Computed values

PBEsol run on ordered LaAs₀.₅Sb₀.₁₂₅P₀.₃₇₅ (I4/mmm, #139) finished: energy relative to the composition-weighted average of La₂AsSb and La₂AsP in their P4/mmm forms = 1.508 meV per atom